First-principles data

monoclinic hafnia (P2₁/c), Hfᵢ, charge +2, atom: Hf with 7 O at 2.11 to 2.47 Å and 2 Hf at 2.55 to 2.78 Å, part of the defect / r²SCAN / ground-state Bader charge of Hf: 1.95 e / Hf Bader charge variation ΔQ with respect to the perfect lattice: -0.70 e